First-principles data

1. elementary step TiCl2* → TiCl* + Cl* at the N/Ti-terminated (100) surface of TiN: harmonic transition-state theory on optB88-vdW//rev-vdW-DF2 (remark: the same calculation in rev-vdW-DF2 missed its lab check on barriers; the saddle has no imaginary mode on a rigid slab) base-10 logarithm of the forward reaction rate constant in s⁻¹ at 200 °C -4.2, base-10 logarithm of the forward reaction rate constant in s⁻¹ at 300 °C -1.2, base-10 logarithm of the forward reaction rate constant in s⁻¹ at 400 °C 0.9, log10 of the reverse rate constant in s⁻¹ at 300 °C, per site at unit coverages 10.8
2. NH2/NH-terminated amorphous Si3N4 (4.3 NH2/nm², 4.3 NH/nm²), reaction N-H* + HfCp(NMe2)3 → N-Hf(C5H5)(NMe2)2* + HNMe2 (HfCp(NMe2)3 = (cyclopentadienyl)tris(dimethylamido)hafnium) at a full inhibitor layer of acetylacetone (enol) (bound by Hacac + NH2* → C5H7O2* + NH3; 3.4 per nm²), less one molecule per cell,, 1.16 nm² surface unit cell: ωB97M-V//r2SCAN+rVV10 (remark: not checked against measurements; from a constrained structure, not a true saddle; its edge-sharing tetrahedra may be unusually reactive; one patch of a glass that a learned potential made; the slab has a lower form) apparent barrier (transition state vs. separated reactants) 1.04 eV, reaction barrier from the adsorbed state 2.10 eV, transition-state destabilization by the inhibitor (positive if raised), inhibited minus uninhibited surface at their respective best sites 1.58 eV
3. bixbyite In2O3 in Ia-3, C on O's site next to F on O's site, in its lowest form at each charge: HSE06 (remark: the pair may not be bound; its two charges lie on unlike sites or axes; not checked against measurements) transition level (3+/+) above Ev 2.39 eV, rate of change with pressure of ET − EV for the (+3/+1) level -27 meV/GPa, pressure coefficient of the (+3/+1) transition level relative to the conduction band, as depth below the CBM 64 meV/GPa
4. rough Cu(100) (fcc, 0.25 ML self-adatoms, random lattice sites), configurational average (2 samples), supercell area A = 102 Å²: LAK + Boltzmann transport (remark: the same calculation in r2SCAN missed its lab check) diffuse scattering fraction 1 - p (0 for specular scattering) 0.393, resistivity size-effect coefficient per surface, Δρ × t, thick-film limit 4.48 μΩ cm nm
5. amorphous In-Ga-Zn oxide (In:Ga:Zn = 2:1:1), In atom (bonded to 6 O; 3.81 Å from the defect) at an O vacancy holding two H (charge +2; as one H on metal and a hydroxyl; the missing O was bonded to 1 In, 1 Ga and 1 Zn; nearest metals Ga at 1.8 Å, Zn at 2.1 Å, In at 2.1 Å, Ga at 3.0 Å and Zn at 3.6 Å): r²SCAN (remark: not checked against measurements; a learned potential made the glass; includes a lasting rearrangement of the glass; without the cell's charged background, about 0.2 eV higher per unit of positive charge; with the core hole its sign may differ) initial-state In 1s core-level binding energy shift relative to the In average in the defect-free film -0.34 eV, initial-state In 1s core-level binding energy shift relative to the same atom in the defect-free structure 0.26 eV
6. substitutional defect F_Te in an unsupported 2H-MoTe2 sheet one monolayer thick: HSE06 (remark: such sites, shapes and spins missed their lab check) spin magnetic moment per supercell, charge state +1 0.0 μ_B, shortest F–Mo bond length, charge state +1 2.23 Å, Bader charge of the F atom in charge state +1 -0.76 e, spin magnetic moment per supercell, charge state 0 1 μ_B, shortest F–Mo bond length, charge state 0 2.15 Å, Bader charge of the F atom in charge state 0 -0.77 e
7. threefold-coordinated Si atom (O_3≡Si•) near the interface of SiO2 on Si(001) (model 4), 3.8 Å into the amorphous SiO2 from interface 1, total charge 0, reaction: Si• + H2 → Si-H + H: r²SCAN (remark: one path at one site in one model; only H's modes are counted; the same calculation in HSE06 missed its lab check) ΔZPE of the forward barrier for H -0.123 eV, ZPE correction to the forward barrier (D) -0.087 eV, ZPE(transition state) − ZPE(final state) for hydrogen -0.059 eV, zero-point correction to the reverse barrier with deuterium -0.042 eV, zero-point energy contribution to ΔE of reaction, with hydrogen -0.064 eV, reaction-energy shift from zero-point motion for ²H -0.045 eV
8. gaseous Ir(C7H9O2)3 (C7H9O2 has SMILES CC(=O)C1=C([O-])CCC1), from the crystal with space group P21/c, 4 formula units per primitive cell, hypothetical packing copied from the Al analogue: r2SCAN on an unrelaxed geometry taken from a crystal energy of the S = 1 state relative to the S = 0 state 204 kJ/mol
9. tetragonal (P42/nmc) Hf0.5Zr0.5O2 doped with 6.25 at.% Ge (cation basis), epitaxial constraint: polar phase (001), biaxial strain -3%, orientation of lowest energy for this phase, 1 SQS, Hf15Zr15Ge2O64: PBEsol (remark: not checked against measurements; the tetragonal cell is distorted, and is tetragonal only on average) mean electronic dielectric constant 5.23
10. (101) surface of α-cristobalite SiO2 with 4.9 F/nm², ligand transfer F* + AlCl2(CH3) → Cl* + AlFCl(CH3), which hands Cl to a top Si atom (originally bonded to 3 O and 1 F), surface unit cell of 1.63 nm²: r2SCAN+rVV10 (remark: not checked against measurements) adsorption energy before reaction (negative if bound) -0.68 eV, E_rxn, isolated reactants to isolated products 0.30 eV, energy of reaction from the isolated reactants to the adsorbed products, without desorption -0.05 eV, desorption energy (E_des) of the gas-phase product 0.35 eV
11. electron-impact ion-pair formation from gas-phase CF3CH2OCF2CHF2 giving CHF2CFOCH2CF3⁺ and F⁻, parent molecule: 1,1,2,2-tetrafluoroethyl 2,2,2-trifluoroethyl ether: B2GP-PLYP-D3(BJ)//ωB97X-D3(BJ) (remark: not checked against measurements) thermochemical reaction threshold ΔE(0 K) 9.35 eV
12. Cl/Si(001)-(2×1) with one subsurface P atom under the active site, reaction SiH4(g) + Cl* → H* + SiH3Cl(g) (exchange with a surface group; the two bonds swap partners) at a surface Si atom, surface cell area 2.36 nm²: rev-vdW-DF2//r2SCAN+rVV10 (remark: not checked against measurements) adsorption energy before reaction (negative if bound) -0.13 eV, energy of reaction between isolated reactants and isolated products 0.02 eV, energy of reaction from isolated reactants to adsorbed products, before any product desorbs 0.23 eV
13. pristine iridium (111) substrate, C atom (in C3H9Si; bonded to 3 H and Si; one of 3 alike) of reacted SiMe3Cl (split into C3H9Si (on Ir) and Cl (on Ir)), surface coverage 0.98 nm⁻²: PBEsol ΔSCF on r2SCAN+rVV10 geometries (remark: not checked against measurements; other products may be lower) vacuum-referenced C 1s binding-energy shift (work function of the adsorbate-free surface added) vs. C bonded to 3 H and Si in gas-phase trimethylsilyl chloride -1.65 eV
14. CO adsorbed on Al/Sc-terminated Al3Sc(111): detailed balance with unit sticking on rev-vdW-DF2 (remark: this method missed its lab check on binding energies; some starts fell apart, so it may be short-lived) common logarithm of the desorption rate coefficient k_des in s⁻¹ at 200 °C 3.5, common logarithm of the desorption rate coefficient k_des in s⁻¹ at 300 °C 5.5, common logarithm of the desorption rate coefficient k_des in s⁻¹ at 400 °C 6.9
15. calcium- and tantalum-codoped wurtzite GaN, with 33.3% and 16.7% of cation sites occupied, respectively, zero pressure, one Ga24Ca16Ta8N48 SQS, single-domain state: r2SCAN+rVV10 (remark: this method missed its lab check; uncertain, as one strain is very soft) piezoelectric charge constant d31 -8.5 pm/V, piezoelectric charge constant d15 -7.5 pm/V
16. Ni2Al3 in P-3m1, Ni on Al's site paired with one Al vacancy: r2SCAN + transition-state theory with r2SCAN vibrations (remark: this method missed its lab check on diffusion in compounds; its lowest form is Ni vacancy plus 2 × Ni on Al's site; a lower path may exist) log₁₀(Dd / cm² s⁻¹) of the defect itself at 300 °C, perpendicular to the c axis -14.6
17. SiH3Cl on Si-terminated MnP-type RhSi(011), axes b < a < c: r2SCAN+rVV10//rev-vdW-DF2 (remark: the same calculation in rev-vdW-DF2 missed its lab check on binding energies; some starts fell apart, so it may be short-lived) harmonic Gibbs free energy of adsorption at 10 Pa and 200 °C 0.46 eV, harmonic Gibbs free energy of adsorption at 10 Pa and 300 °C 0.70 eV, harmonic Gibbs free energy of adsorption at 10 Pa and 400 °C 0.93 eV
18. InGaZnO4 in P2/m, no. 10, tungsten–fluorine defect pair (W_In–F_i), ordered cation distribution, stable (not metastable) configuration for each charge state: HSE06 (remark: not checked against measurements) double donor level (2+/+) above Ev 2.36 eV, rate of change with pressure of ET − EV for the (+2/+1) level -25 meV/GPa, pressure coefficient of the (+2/+1) transition level relative to the conduction band, as depth below the CBM 48 meV/GPa
19. aqueous-phase reaction of F⁻ with SiH2F-SiH3 (Si cluster model) that breaks the Si-Si bond, associative attack at 1 molar etchant, with 3 more water molecules included explicitly: DLPNO-CCSD(T)/CBS//B3LYP-D4 plus ωB97M-V/SMD solvation (remark: this method missed its lab check; no saddle was found, so a constrained structure stands in for it) activation free energy from the separated reactants to the first transition state (Si–F bond formation) at 25 °C 33.3 kJ mol⁻¹, Gibbs energy of the third activated complex (Si-O bond forming) minus the summed Gibbs energies of the individual reactants at 25 °C 68.3 kJ mol⁻¹
20. H-terminated Si(100)-(2×1), one H per dimer atom, etch step (*Si)SiF3 + HCl(g) → *SiH + SiClF3(g) (HCl breaking the last Si-Si back bond; once the site has reacted with 2 HF), surface unit cell of 1.18 nm²: r2SCAN+rVV10 (remark: not checked against measurements) adsorption energy before reaction (negative if bound) -0.19 eV, reaction energy ΔE = E(separated products) − E(separated reactants), best site found -0.94 eV
21. periclase (MgO), carbon atom occupying an oxygen lattice site (CO), charge 0, spin 1, about D3d symmetry, nucleus: O with 6 Mg at 2.10 to 2.14 Å, 2.97 Å from the atom with the most spin, mean of 6 alike: r2SCAN on HSE06 geometries (remark: in a test radical the isotropic part was over 25% off the all-electron value) Fermi contact hyperfine coupling a_iso of ¹⁷O -9.54 MHz, ¹⁷O anisotropic hfi parameter (A∥ − a)/2 -3.59 MHz
22. gas-phase reaction Nb(NtBu)(OtBu)3 → Nb(NtBu)(OtBu)2 + OtBu: a collision-limit estimate on r2SCAN-D4//PBE0-D3(BJ) (remark: not checked against measurements) upper-limit estimate of log10(k∞ / s⁻¹) at T = 200 °C -27.2, upper-limit estimate of log10(k∞ / s⁻¹) at T = 300 °C -18.7, upper-limit estimate of log10(k∞ / s⁻¹) at T = 400 °C -12.7
23. calcium- and titanium-codoped wurtzite AlN, with 16.7% and 16.7% of cation sites occupied, respectively, (0001) growth plane, -2% biaxial strain, disorder represented by a single quasi-random Al32Ca8Ti8N48 supercell: r2SCAN+rVV10 average Bader charge per Al atom 2.49 e, average Bader charge per Ca atom 1.42 e, average Bader charge per Ti atom 2.01 e, average Bader charge per N atom -2.23 e
24. gas-phase reaction Al(CH3CH(CH2)CH3)2(dmap) → AlH(CH3CH(CH2)CH3)(dmap) + CH3C(CH2)CH3, dmap: 1-dimethylamino-2-propoxide: transition-state theory on r2SCAN-D4//PBE0-D3(BJ) with Lindemann falloff (remark: the same calculation in ωB97M-V missed its lab check on main-group rates) log₁₀ of the unimolecular rate constant k_uni (s⁻¹) at 300 °C in 100 Pa of N2 -1.4
25. the gas-phase ligand exchange MoO2Cl2 + AlH3 → MoH(O)2Cl + AlH2Cl: ωB97X-D3(BJ) newly formed Mo–H bond distance in product 1 1.70 Å, MBO(Mo–H) for the new bond in the first product 0.93, q_Hirshfeld(Mo) in product 1 0.86 e, new Al–Cl bond length in the second product 2.10 Å, Mayer bond order between the newly bonded Al and Cl atoms in the second product 1.18, Hirshfeld (stockholder) charge on the second product's Al atom 0.52 e
26. baddeleyite (ZrO2), carbon–vacancy defect pair (CO–VO), charge -1, spin 1/2, on the O site with 4 Zr at a mean 2.21 Å and the O site with 3 Zr at a mean 2.09 Å, about C1 symmetry, nucleus: Zr with 5 O at 2.11 to 2.20 Å and 1 C at 2.12 Å, 4.15 Å from the atom with the most spin: r2SCAN on HSE06 geometries (remark: not checked against measurements; the sign means little, as η is near 1) quadrupolar coupling constant of ⁹¹Zr 57.5 MHz
27. Zr5GeSb3 in P63/mcm, r2SCAN structure: PBEsol + Boltzmann transport with a constant mean free path (remark: not checked against measurements) [ρ(B) − ρ(0)]/ρ(0) (orbital, B ⊥ J, mean of three axes, Bλ = 100 T nm) 4.8 %, [ρ(B) − ρ(0)]/ρ(0) (orbital, B ⊥ J, mean of three axes, Bλ = 1000 T nm) 89 %, longitudinal orbital MR ratio [ρ(B) − ρ(0)]/ρ(0) at Bℓ = 100 T nm, three-axis mean 2.7 %, longitudinal orbital MR ratio [ρ(B) − ρ(0)]/ρ(0) at Bℓ = 1000 T nm, three-axis mean 36 %
28. diamond-cubic Ge, substitutional yttrium impurity (YGe), defect charge +1, Y in a relaxed off-site position, scattering by free carriers excluded, 1e20 defects per cm³, at 300 K within the RTA: HSE06 (partly with r2SCAN force constants) + T-matrix and Boltzmann transport (remark: the same calculation in r2SCAN missed its lab check on dopants that give free carriers; from a small supercell, whose images affect the defect strongly; rough, as an atom is too loosely held to be harmonic) phonon frequency at 50% cumulative lattice thermal conductivity 0.96 THz, mean free path below which phonons carry 50% of the heat 430 nm
29. gaseous Zr(NEtMe)3, name: tris(ethylmethylamido)zirconium: binary-encounter-Bethe (BEB) theory on Hartree-Fock orbitals with an ωB97M-V threshold (remark: not checked against measurements; Hartree-Fock's electronic state may differ from DFT's) total electron-impact ionization cross section at 50 eV 34.0 Å², total electron-impact ionization cross section at 70 eV 36.0 Å², total electron-impact ionization cross section at 100 eV 35.1 Å², total electron-impact ionization cross section at 200 eV 27.8 Å², total electron-impact ionization cross section at 500 eV 16.3 Å², total electron-impact ionization cross section at 1000 eV 9.88 Å²
30. 3C-SiC, boron–nitrogen defect pair (BSi–NC), most stable configuration of each charge state: DD-r2SCAN (remark: not checked against measurements) V_rel (q = 0) -7.0 Å³, rate of change of formation energy with (001) in-plane biaxial tensile strain at charge 0 138 meV/%, rate of change of the formation energy with uniaxial-stress tensile strain along [110], q = 0, lowest value over orientations 25 meV/%, rate of change of the formation energy with uniaxial-stress tensile strain along [110], q = 0, highest value over orientations 121 meV/%
31. InAs (F-43m) with Mg on 3.12% of the In sites (5.6×10²⁰ cm⁻³), periodic array of neutral dopants, at the undoped r2SCAN+rVV10 lattice, no spin-orbit coupling: LAK on r2SCAN geometries (remark: not checked against measurements) hole Fermi energy Ev − EF of the undoped host at equal hole density in the rigid-band approximation 0.176 eV, DOS at the Fermi level in the rigid-band approximation (undoped host, same hole density) 4.9e+21 per eV per cm³
32. one Re atom on defect-free freestanding single-layer GaS: r2SCAN+rVV10 (remark: this method missed its lab check; may not be converged; the highest hop lies on one face, not in the crossing) formation energy of the pass-through transition state, referenced to bulk Re 7.68 eV